gas-phase reaction YCl3(thf) → YCl3 + THF, thf: tetrahydrofuran by r2SCAN-D4//PBE0-D3(BJ) (remark: not checked against measurements) -> bond dissociation energy at 298 K (as an enthalpy) 147.5 kJ mol⁻¹